DFT-HSE06 run on Ni2W in P6/mmm finished: computed band gap = 0.00 eV
MACE-MPA-0 (machine-learned potential) run on Hf5Se7Te3 in P3m1, V substituting for Hf (site 5 of 5), 1 in 15 (remark: doubtful: it includes the strain energy of another functional's geometry) finished: substitution energy = 1.92 eV